Simulation summary

Calculations on rhombohedral HfTeH2 (space group R3m) with DFT-PBEsol (remark: doubtful: the gap is so narrow that the bands may be inverted) yield a harmonic average of the effective mass of holes over crystal directions of 0.245 m0.

Calculations on orthorhombic gallium vanadate (space group Cmcm) with DFT-r2SCAN yield a harmonic average of the effective mass of holes over crystal directions of 1.792 m0.

Calculations on monoclinic Sc2InYN4 (space group P2/m) with DFT-r2SCAN yield a harmonic average of the effective mass of holes over crystal directions of 0.445 m0.

With revTPSS, we obtain for tetragonal CsRbK4Te2H2 (space group I4/mmm) a harmonic average of the effective mass of holes over crystal directions of 0.777 m0.

With DFT (LDA), we obtain for cubic calcium indate (space group Fd-3m) (remark: doubtful) a harmonic average of the effective mass of holes over crystal directions of 1.752 m0.

With DFT-PBEsol, we obtain for rhombohedral Pb4CdS3Se2 (space group R3m) a harmonic average of the effective mass of holes over crystal directions of 0.201 m0.

Calculations on Mg3HfTi2N6 (space group C2/m) with mBEEF yield a harmonic average of the effective mass of holes over crystal directions of 0.443 m0.

Calculations on orthorhombic Cs2GeP2 (space group Ibam) with PBEsol+D3 yield a harmonic average of the effective mass of holes over crystal directions of 0.812 m0.

Calculations on orthorhombic Ga5PSb4 (space group Imm2) with DFT-r2SCAN yield a harmonic average of the effective mass of holes over crystal directions of 0.074 m0.

With AM05, we obtain for hexagonal TlBr2I (space group P6_3/mmc) (remark: doubtful) a harmonic average of the effective mass of holes over crystal directions of 2.231 m0.

With DFT (LDA), we obtain for rhombohedral NaAgCaPbCl6 (space group R3) (remark: doubtful) a harmonic average of the effective mass of holes over crystal directions of 5.150 m0.

With optB88-vdW, we obtain for Ba2PbF6 (space group Immm) a harmonic average of the effective mass of holes over crystal directions of 3.073 m0, a VRH shear modulus G of 24.50 GPa, a VRH Young's modulus of 66.26 GPa, a polycrystalline Poisson's ratio ν (Hill average) of 0.352 and a longitudinal sound velocity vl (polycrystalline) of 4.288 km/s.

Calculations on monoclinic In4Se5S (space group Cm) with r2SCAN+D3(BJ) yield a harmonic average of the effective mass of holes over crystal directions of 0.680 m0, a highest zone-center phonon frequency of the computed cell of 291.8 cm^-1 and a formation energy referenced to the Cm phases of In2S3 and In2Se3 of 4.466 meV per atom.

Calculations on HgCd3SSe3 (space group Cm) with TASK yield a harmonic average of the effective mass of holes over crystal directions of 0.308 m0.

Calculations on monoclinic Cd4Hg2Se2Te3S (space group C2) with DFT-r2SCAN yield a harmonic average of the effective mass of holes over crystal directions of 0.139 m0, a highest zone-center phonon frequency of the computed cell of 251.2 cm^-1 and a formation energy referenced to the Imm2 phases of Cd2HgSeTe2 and Cd2HgSeS2 of 16.58 meV per atom.

Calculations on Cd2Si2PSb3 (space group C2) with DFT-r2SCAN yield a harmonic average of the effective mass of holes over crystal directions of 0.130 m0 and a highest zone-center phonon frequency of the computed cell of 428.4 cm^-1.

With DFT-PBEsol, we obtain for tetragonal Sr3Sc2Cu2O5Te2 (space group I4/mmm) a harmonic average of the effective mass of holes over crystal directions of 0.568 m0.

With DFT-PBEsol, we obtain for rhombohedral Cd4MgS4Se (space group R3m) a harmonic average of the effective mass of holes over crystal directions of 0.349 m0, a VRH shear modulus G of 17.16 GPa, a VRH Young's modulus of 46.88 GPa, an elastic constant C11 of 86.94 GPa and an elastic constant C12 of 46.62 GPa.

Calculations on trigonal Ba2CdF6 (space group P-3m1) with DFT-r2SCAN (remark: doubtful) yield a harmonic average of the effective mass of holes over crystal directions of 2.360 m0.

Calculations on Cs4Br3I (space group Cmmm) with DFT-PBEsol (remark: doubtful) yield a harmonic average of the effective mass of holes over crystal directions of 1.704 m0.

With SCAN, we obtain for tetragonal MgCdGe2As4 (space group I-4) a harmonic average of the effective mass of holes over crystal directions of 0.118 m0.

With vdW-DF2, we obtain for La4SeS3F4 (space group Fmm2) a harmonic average of the effective mass of holes over crystal directions of 0.716 m0 and a formation energy referenced to the P-6m2 phases of LaSF and LaSeF of 5.197 meV per atom.

With OFR2, we obtain for tetragonal Cs5AuO2Se (space group P4/mmm) (remark: doubtful) a harmonic average of the effective mass of holes over crystal directions of 1.719 m0.

Calculations on orthorhombic CsNaMg2AsP (space group Imm2) with PBEsol+D3(BJ) yield a harmonic average of the effective mass of holes over crystal directions of 0.600 m0 and a formation energy referenced to the P4mm phases of CsNaMg2P2 and CsNaMg2As2 of 1.434 meV per atom.

Calculations on tetragonal Mg2ZnCdTe4 (space group I-4) with r2SCAN+D3(BJ) yield a harmonic average of the effective mass of holes over crystal directions of 0.347 m0.

With r2SCAN+D3(BJ), we obtain for triclinic BiSb3S4Br4 (space group P1) (remark: doubtful) a harmonic average of the effective mass of holes over crystal directions of 1.062 m0.

With DFT-r2SCAN, we obtain for Ba3O2Te (space group P-3m1) a harmonic average of the effective mass of holes over crystal directions of 0.575 m0.

Calculations on rhombohedral Cu8SF6 (space group R-3) with LDA+U (remark: doubtful: the gap is so narrow that the bands may be inverted) yield a harmonic average of the effective mass of holes over crystal directions of 1.604 m0.

Calculations on HfTi2GeC4 (space group P3m1) with TASK yield a harmonic average of the effective mass of holes over crystal directions of 2.343 m0.

With DFT-PBEsol, we obtain for Na2ScO6Cl (space group R-3) a harmonic average of the effective mass of holes over crystal directions of 2.806 m0, a VRH shear modulus G of 79.02 GPa, a VRH Young's modulus of 199.1 GPa, an elastic constant C11 of 254.7 GPa and an elastic constant C12 of 90.03 GPa.

With DFT (LDA), we obtain for Sr3PBr3 (space group Pm-3m) a harmonic average of the effective mass of holes over crystal directions of 0.375 m0.

With DFT-r2SCAN, we obtain for monoclinic Ag3Au3H4F2 (space group Cm) a harmonic average of the effective mass of holes over crystal directions of 0.820 m0.